Computed values

Crystal, Case, Method, Remark, Core-level Si 2p binding-energy shift (relative to the mean line inside the Si without the defect) [eV]
SiO2 on Si(110), Si atom (bonded to 3 Si at 2.35 to 2.42 Å; 2.1 Å from the defect's centre; 4.9 Å into the Si from the interface) at a Si vacancy (charge -2; 4.8 Å into the Si from the interface) in a stack, HSE06 ΔSCF, atoms' shifts narrowly missed their lab check; one small model of the interface; the frozen core made Si's shifts 12% too large in test molecules, -1.03